Simulation summary

At the HSE06 level, interstitial Mo in wurtzite GaN (P63mc) (charge +1, spin 1/2, about C3v symmetry, nucleus: Ga with 4 N at 1.92 to 1.95 Å, 4.13 Å from the atom with the most spin, mean of 3 alike) shows a ⁶⁹Ga quadrupolar coupling constant CQ of 4.70 MHz, an EFG asymmetry (Vxx − Vyy)/Vzz of 0.03, a net spin within the atom's Voronoi cell of 0.001 electrons, an atomic p spin population ρp (PAW sphere) of -0.001 electrons and a d-projected spin magnetization within the atom's PAW sphere of 0.001 electrons.